{"compound": "NiAgAl₂", "space_group": "Fm-3m", "method": "DFT (PBEsol)", "V/N [Å³/atom]": 13.7}